## Hf₃Co₈Ni (space group No. 160)
r2SCAN results
electronic DOS at the Fermi energy: 0.80 per eV per atom

## hexagonal niobium disilicide
r2SCAN results
electric field gradient (EFG) Vzz at niobium nuclei: 2.57 ×10²¹ V/m²
EFG asymmetry parameter η at the Nb site: 0.93
Nb quadrupolar coupling magnitude: 19.9 MHz
frequency of the uppermost Nb NQR line: 3.07 MHz
electric field gradient (EFG) Vzz at silicon nuclei: -2.59 ×10²¹ V/m²
EFG asymmetry parameter η at the Si site: 0.53

## La₂RhSi₃ (space group No. 191)
r2SCAN results
mean atomic volume: 21.7 A^3/atom

## Sc₆Sb₃TeSe₂ (space group No. 12)
r2SCAN results
absorptive part of the interband relative permittivity at 3 eV: 10
absorptive part of the interband relative permittivity at 5 eV: 7.8

## TiNbCP (space group P-3m1)
r2SCAN results
mean atomic volume: 13.1 A^3/atom

## Bi₂NiUO₈ (space group No. 65)
r²SCAN+U results
electronic DOS at the Fermi energy: 0.15 per eV per atom

## Ni₃Ir (space group No. 44)
r2SCAN results
NN Ni–Ni separation: 2.52 angstrom
shortest Ni–Ir distance: 2.53 angstrom

## MgAg6Zn5 (space group Cmmm)
r2SCAN results
Drude plasma frequency: 8.23 eV
√⟨v_F²⟩: 13.1 ×10⁵ m/s
product of resistivity and mean free path: 9.84 ×10⁻¹⁶ Ω m²
lowest plasma frequency ωp: 7.97 eV
maximum plasma frequency: 8.65 eV
ρλ along the most favorable axis: 9.09 ×10⁻¹⁶ Ω m²

## FePdCl₆ (space group No. 15)
r²SCAN+U+rVV10 results
shortest Fe–Cl distance: 2.32 angstrom
shortest Pd–Cl distance: 2.33 angstrom

## La₂CuAu (space group No. 26)
r2SCAN results
lanthanum 5d occupation number per atom: 2.3
lanthanum 5d band centre (filled states only, Fermi level at zero): -1.88 eV
lanthanum 4f occupation number per atom: 0.1
lanthanum 4f band centre (filled states only, Fermi level at zero): -1.92 eV
copper 3d occupation number per atom: 9.7
copper 3d band centre (filled states only, Fermi level at zero): -3.11 eV

## Ca₂BiTaO₆ (space group No. 11)
r2SCAN results
shortest Ta–O distance: 1.97 angstrom
shortest Bi–O distance: 2.22 angstrom
shortest Ca–O distance: 2.22 angstrom

## CaLa₂Cu (space group No. 63)
r2SCAN results
real part ε1 of the complex permittivity for 633 nm light: -7.9
imaginary part of the dielectric constant at a wavelength of 633 nm: 19